α-cristobalite SiO2(101) with 4.9 single silanols per nm², reaction O-SiH3* + NH3 → O-SiH2(NH2)* + H2 (co-reactant's ligand exchange; following O-H* + SiH3(NiPr2) → O-SiH3* + HNiPr2; the grafted Si is bonded to one O of the surface), 1.63 nm² cell by transition-state theory on r2SCAN+rVV10 (remark: this method missed its lab check on barriers; a higher saddle may lie on the way) -> log10 of the gas-surface reaction rate in s⁻¹ per free site at a reactant gas pressure of 1 Torr and 100 °C -5.8, log10 of the gas-surface reaction rate in s⁻¹ per free site at a reactant gas pressure of 1 Torr and 200 °C -4.6, log10 of the gas-surface reaction rate in s⁻¹ per free site at a reactant gas pressure of 1 Torr and 300 °C -3.7, log10 of the gas-surface reaction rate in s⁻¹ per free site at a reactant gas pressure of 1 Torr and 400 °C -3.2, log₁₀ of the first-order rate constant for reaction from the adsorbed state, in s⁻¹, at 100 °C -4.7, log₁₀ of the first-order rate constant for reaction from the adsorbed state, in s⁻¹, at 200 °C -1.6
bare Si(100), with buckled dimers (p(2×2)), reaction SiCl4 → SiCl3* + Cl* (dissociative adsorption), 1.18 nm² cell by transition-state theory on HSE06-D3(BJ)//r2SCAN+rVV10 (remark: r2SCAN+rVV10 missed its lab check on barriers) -> log10 of the pseudo-first-order rate constant (s⁻¹) for reaction of a free site with the gas at 1 Torr and 400 °C 4.2, log10 of the first-order rate constant in s⁻¹ for barrier crossing from the adsorbed state at 100 °C 9.3, log10 of the first-order rate constant in s⁻¹ for barrier crossing from the adsorbed state at 200 °C 9.9, log10 of the first-order rate constant in s⁻¹ for barrier crossing from the adsorbed state at 300 °C 10.3, log10 of the first-order rate constant in s⁻¹ for barrier crossing from the adsorbed state at 400 °C 10.6